Crystal & System & Functional & Remark & Reaction barrier from the adsorbed state [eV] & Transition-state energy relative to the separated reactants [eV] \\
\hline
amorphous Si3N4 with surface densities of 4.3 NH2 and 4.3 NH per nm² & reaction N-H* + Mo(NtBu)2(NMe2)2 → N-Mo(NtBu)(NHtBu)(NMe2)2* (Mo(NtBu)2(NMe2)2 = bis(tert-butylimido)bis(dimethylamido)molybdenum), 2.33 nm² cell & optB88-vdW//r2SCAN+rVV10 & r2SCAN+rVV10 missed its lab check on barriers; a lower path may exist; its edge-sharing tetrahedra may be unusually reactive; one patch of a glass that a learned potential made; the slab has a lower form & 1.45 & 0.15 \\